Simulation summary

We ran r²SCAN on an In atom (bonded to 5 O; 3.07 Å from the defect) at interstitial H (charge -1; as a hydroxyl; nearest metals Ga at 2.4 Å, Zn at 2.5 Å, Ga at 2.6 Å, Zn at 2.6 Å and Zn at 3.0 Å) in low-density amorphous InGaZnO4 (5.24 g/cm³) (remark: not checked against measurements; a learned potential made the glass; metals trap two of the electrons, and in HSE06 such forms are almost never as stable as charge +1; includes a lasting rearrangement of the glass; without the cell's charged background, about 0.2 eV higher per unit of positive charge; with the core hole its sign may differ) and found that its initial-state In 1s binding-energy shift (relative to its element's mean in the defect-free film) is -0.23 eV and its initial-state In 1s binding-energy shift (relative to the same atom without the defect) is 0.13 eV.
We ran r2SCAN+rVV10 on a surface O atom (bonded to Si, and to Hf of the adsorbate; accepting an H bond from O; 0.1 Å below the adsorbate-free surface's top heavy atom) beside reacted Hf(NEt2)4 (turned into C16H41HfN4 (with H from the slab, on O)) on a-SiO2 functionalized with OH at 4.1 groups/nm² (coverage 0.34 per nm²) (remark: one small patch, and a learned potential made the glass; the surface is metastable, as it has a lower form; other products may be lower) and found that its bond length O-Si is 1.58 Å, its bond length O-Hf (to the adsorbate) is 2.14 Å and its hydrogen-bond length from H to its acceptor (accepted from O) is 1.59 Å.